[r2SCAN+rVV10] Si(100)-(2×1), with one H on each dimer atom, reaction Si-H* + SiH2(NEt2)2 → Si-SiH2(NEt2)* + HNEt2 (ligand exchange on a hydrogen-ended surface), 1.18 nm² cell: length of the newly formed Si-Si bond in the product = 2.34 Å